First-principles data

Within DFT-r2SCAN, F diffusion in fcc Al along the Σ3 (112) symmetric tilt grain boundary with tilt axis [1-10] (remark: this method missed its lab check) is found to have a ΔE_seg (reference: most stable solute site in bulk Al, negative = segregation favored) of -0.55 eV.